First-principles data

rocksalt InP (Fm-3m) was studied in BLYP, where its C44 equals 23.99 GPa, its Hill-averaged Poisson ratio equals 0.276, its longitudinal wave velocity of the polycrystalline aggregate equals 4.240 km s⁻¹, its transverse acoustic velocity vT in polycrystalline form equals 2.360 km s⁻¹ and its Debye temperature from elastic constants equals 272.9 K. In the lab, InP (F-43m) shows a Poisson's ratio of 0.36, a longitudinal speed of sound of 5.13 km/s and a Debye temperature of 321 K. In the lab, InP (zincblende, F-43m) shows a transverse speed of sound of 3.1 km/s (300 K).

Within r2SCAN, orthorhombic VWAs2 (Pmc21) is found to have an atomic volume of 15.7 Å3/atom.